Simulation summary

W3TiS2Se6 (Pm) / PBE+D3(BJ) / formation energy per atom: -0.73 eV atom⁻¹